compound & case & theory & remark & result \\
\hline
gaseous V(iPr-amd)(C5Me5)Cl & from the crystal with space group P21/c, Z = 4 per primitive cell & r²SCAN on an unrelaxed geometry taken from a crystal & - & S = 0 state energy relative to S = 1 114 kJ/mol \\
Ga-Zn-O in the amorphous phase (Ga:Zn at. ratio 1:1) & O atom (bonded to 3 Ga; 2.94 Å from the defect) at interstitial H (charge -1; as a hydroxyl; nearest metals Zn at 2.2 Å, Zn at 2.4 Å, Ga at 2.5 Å, Ga at 3.0 Å and Ga at 3.0 Å) & r2SCAN & not checked against measurements; a learned potential made the glass; metals trap two of the electrons; includes a lasting rearrangement of the glass; without the cell's charged background, about 0.2 eV higher per unit of positive charge; with the core hole its sign may differ & initial-state O 1s binding energy relative to the average for oxygen in the defect-free film 0.55 eV; initial-state ΔBE(O 1s) vs. the same atom without the defect -0.11 eV \\